DFT results

Formula; Space group; System; Method; Remark; Result
monoclinic SnAu2SbBi2; Cm; under 3 GPa pressure; DFT-r2SCAN; doubtful: the k-mesh, or the interpolation on it, may be too coarse; DOS near EF (about ±0.2 eV) 0.333 states/eV per atom
hexagonal Sc2PSb; P63/mmc; keeping the Sc2PBi lattice; SCAN; -; DOS near EF (about ±0.2 eV) 0.363 states/eV per atom
Os4Pt5; I4/mmm; -; TM; -; DOS near EF (about ±0.2 eV) 0.960 states/eV per atom
cubic TiFe2Ga; Fm-3m; -1.5% (001) biaxial strain; DFT-r2SCAN; doubtful: the cells may differ in a second way, such as a distortion that only some of them made, so their differences needn't come from the stated change; DOS near EF (about ±0.2 eV) 0.744 states/eV per atom
cubic ScHfCoNi; F-43m; +2.25% shear, axes [001] and [110]; DFT-PBEsol; -; "DOS near EF (about ±0.2 eV) 0.848 states/eV per atom; ⟨vF⟩ 4.117 10⁵ m/s; strain energy Es 1.311 meV/atom; τ 1.251 GPa"
Fe5Hg; Cmmm; -; DFT-PBEsol; -; "DOS near EF (about ±0.2 eV) 0.747 states/eV per atom; near-EF spin polarization -31.56 %; largest local spin magnetic moment μ_spin 2.561 μ_B"
PtCuAsO; P4/nmm; -; vdW-DF3-opt2; doubtful; DOS near EF (about ±0.2 eV) 0.482 states/eV per atom
tetragonal CoCuIn; I4mm; under 8 GPa pressure; optB88-vdW; -; "DOS near EF (about ±0.2 eV) 0.631 states/eV per atom; ⟨vF⟩ 3.178 10⁵ m/s"
hexagonal BaRh3Ge2; P6/mmm; -; r2SCAN+SOC; doubtful; DOS near EF (about ±0.2 eV) 0.251 states/eV per atom
monoclinic Nb2Co7; C2/m; +1.6% equibiaxial strain in (100), other strain components zero; DFT-r2SCAN; -; "DOS near EF (about ±0.2 eV) 1.158 states/eV per atom; near-EF spin polarization -49.60 %; largest local spin magnetic moment μ_spin 1.657 μ_B"
hexagonal Pd2AgCu2In; P-6m2; under 12 GPa pressure; MS1; -; DOS near EF (about ±0.2 eV) 0.347 states/eV per atom
rhombohedral KLiHgAs; R3m; -; DFT-HSE06; -; "DOS near EF (about ±0.2 eV) 0.535 states/eV per atom; ⟨vF⟩ 3.764 10⁵ m/s"
MnRu; Imma; on the lattice of VRu; DFT-PBEsol; -; "DOS near EF (about ±0.2 eV) 1.052 states/eV per atom; ⟨vF⟩ 3.266 10⁵ m/s; near-EF spin polarization 30.46 %; largest local spin magnetic moment μ_spin 2.613 μ_B"
cubic SrNbSe3; Pm-3m; -; BLYP; -; DOS near EF (about ±0.2 eV) 0.397 states/eV per atom
orthorhombic Ir4AgCu; Amm2; -2.4% [010] uniaxial strain; vdW-DF2; -; DOS near EF (about ±0.2 eV) 1.159 states/eV per atom
orthorhombic MnFe5PtCo; Amm2; under 2.5 GPa pressure; DFT-PBEsol; -; "DOS near EF (about ±0.2 eV) 0.820 states/eV per atom; near-EF spin polarization 9.59 %; largest local spin magnetic moment μ_spin 2.792 μ_B"